Calculated properties

| Crystal | Space group | Case | Functional | Remark | E_surf [J/m^2] | measured |
|---|---|---|---|---|---|---|
| Fe3Ge (111) surface | Pm-3m | 4.1 Å thin film | MACE-MPA-0 (machine-learned potential) | - | 1.51 | - |
| rhombohedral perovskite LaGaO3 (11-20) surface | - | 11.2 Å thin film | PBE | - | 0.89 | - |
| W2MoN3 (11-20) surface | P-6m2 | 8.5 Å thin film | PBE | doubtful: it includes the strain energy of another functional's geometry | 1.87 | - |
| epsilon-FeSi-type NiSi (001) surface | - | 13.4 Å thin film | r2SCAN | - | 0.86 | - |
| C54-TiSi2 (001) surface | - | 10.6 Å thin film | PBEsol | - | 2.15 | - |
| ordered Zr0.2Ti0.8N (001) surface | I4/m | 4.3 Å thin film | PBE | doubtful: it includes the strain energy of another functional's geometry | 1.19 | - |
| rocksalt CsBr (001) surface | Fm-3m | 14.4 Å thin film | r2SCAN | doubtful: it includes the strain energy of another functional's geometry | 0.09 | - |
| TaTe4 | P4/mcc | (100) surface, 13.2 Å film | PET-MAD-S 1.6 (machine-learned potential) | - | 0.05 | - |
| MnFe2Co2 (010) surface | Imm2 | 5.2 Å thin film | MEAM (force field) | - | 2.20 | - |
| In | Im-3m | (001) surface, 7.6 Å film | revPBE | doubtful: it includes the strain energy of another functional's geometry | 0.25 | In (I4/mmm): mean surface energy = 0.63 J/m² (generally measured just below the melting point) |
| Mg5ZnO6 (010) surface | Cmmm | 6.3 Å thin film | SevenNet-0 (machine-learned potential) | - | 0.87 | - |
| chalcopyrite InGaP2 | I-42d | (110) surface, 6.0 Å film | vdW-DF2 | doubtful: it includes the strain energy of another functional's geometry | 0.68 | - |